First-principles data

Hᵢ in zircon-type HfSiO₄ (best-case growth conditions for incorporation, μ_H = -0.71 eV with the elemental standard state as zero) was studied in r2SCAN with HSE06 band edges (remark: a lower state may be missing; not checked against measurements), where its charge-state +1 formation energy (EF at the VB maximum) equals -1.87 eV, its charge-state -1 formation energy (EF at the VB maximum) equals 7.36 eV and its energy of defect formation with the Fermi level at the gap centre equals 1.75 eV.
an antiparallel bilayer of boron phosphide on MoS2 in AbA Ac stacking (stacking listed bottom to top, anions in uppercase, layers strained to a common in-plane lattice constant) was studied in optB86b-vdW (remark: not checked against measurements; sensitive to the choice of valence shells), where its energy relative to AbA Ba stacking equals 25.08 meV per unit cell and its perpendicular distance between facing atomic planes of neighbouring layers equals 3.646 Å.